At the HSE06 level, a Sr atom occupying a Hf lattice site next to a Sr atom occupying a Hf lattice site in polar orthorhombic HfO2 (No. 29) (remark: the host may rearrange around Sr_Hf–Sr_Hf(+2)) shows a metastable transition level above valence band (+2/+1) of 0.67 eV and a metastable transition level below conduction band (+2/+1) of 5.42 eV.